According to r2SCAN+rVV10, the AgMg (110)/rutile-structured MgF2 (100) interface has a spacing of 2.19 Å.
According to r2SCAN+rVV10 with HSE06 band edges, Cmcm CaPtO3(110) on P2/c InTaO4(110) has a valence offset (film less substrate) of 1.36 eV and a conduction offset (film less substrate) of -0.89 eV.
According to r2SCAN, a ScRh/AlN (0001) stack has an interface energy of 1.95 J/m².
According to r2SCAN+rVV10, SnO (001) with a LaMg (100) overlayer has a shortest distance across of 3.56 Å and an interface dipole of -1.36 eV.
According to r2SCAN+rVV10, ZrOS (110) with an YPd3 (110) overlayer (remark: this method failed a lab check: work of separation) has a work of separation of 1.82 J/m².
According to r2SCAN+rVV10, ZrSi2 (001) with an As (0001) overlayer has a work of separation of 0.80 J/m², a shortest distance across of 2.42 Å and a contact potential of -0.11 eV.
According to r2SCAN with HSE06 band edges, ScGa2 on CdS(000-1) (remark: this method failed its lab check) has an electron barrier of 0.37 eV and a hole barrier of 1.80 eV.
At the r2SCAN+rVV10 level, I4/mmm Pt2Si(101) on P21/m ZrSe3(001) shows a shortest distance across of 2.59 Å and an interface dipole of -0.08 eV.
According to HSE06, GaAs (110)/AlP (110) has a valence offset (film less substrate) of 1.09 eV.
According to HSE06 + SOC, the InxAl1−xAs (x = 0.25)/InxAl1−xP (x = 0.875) heterojunction, (001) orientation, at the in-plane lattice constant of GaAs0.875Sb0.125 has an electron barrier from the first layer into the second of -0.282 eV, a hole barrier from the first layer into the second of 0.106 eV, a calculated first layer's gap of 1.880 eV and a calculated second layer's gap of 1.703 eV.
According to r2SCAN, NiSi on β-Ga2O3(001) has an interface energy of 0.87 J/m².
At the r2SCAN level, NiGe(212)/Ge(001) contact with C dopant atoms on interfacial Ge sites (sheet concentration of 1.55×10¹⁴ atoms/cm²) (remark: another sort of site lies lower; the Fermi level reaches a band edge; a lone dopant may differ; an idealized interface; this method failed its lab check) shows an electron barrier of 0.36 eV and a hole barrier of 0.00 eV.